DFT results

TiPdPt4 (space group Cmmm) by r2SCAN → stiffness matrix element C44 93.3 GPa, stiffness matrix element C55 136 GPa, stiffness matrix element C66 113 GPa
CaY4Zn5 (space group P4/mmm) by r2SCAN → ρλ product along the least favorable axis 20.6 ×10⁻¹⁶ Ω m²